Computed values

According to transition-state theory on optB88-vdW//r²SCAN+rVV10, the reaction LaCp3 → C15H14La* + H* (by C-H scission; LaCp3 = tris(cyclopentadienyl)lanthanum) at a full inhibitor layer of butanethiol (bound by BuSH → C4H9S* + ½ H2; 6.1 per nm²) on bare W(110) (1.48 nm² cell, gas at 10 Pa) (remark: not checked against measurements; from a constrained structure, not a true saddle; the inhibitors move aside, over an unknown barrier; with estimated vibrations) has an Arrhenius activation energy at 250 °C, relative to the adsorbed state of 7.49 eV, a log10(k/s⁻¹) from the adsorbed state at 250 °C of -61.1 and a log10 γ (γ = reaction probability per collision) at 250 °C of -71.9.
At the rev-vdW-DF2//r²SCAN+rVV10 level, the reaction C4H9S* + H* → BuSH at a full inhibitor layer of butanethiol (bound by BuSH + OH* → C4H9S* + H2O; 3.8 per nm²) on hydroxylated monoclinic HfO₂(1̄11) surface with 2.3 terminal and 2.3 bridging OH groups per nm² (surface cell area 1.31 nm²) (remark: r2SCAN+rVV10 missed its lab check on layers' densities and losses; the saddle may be that of another motion) shows a reaction barrier of 0.78 eV.